| formula | symmetry | theory | conduction-band effective mass [m₀] |
|---|---|---|---|
| Pb2GeBr6 | P-31m | HSE03 | 0.39 |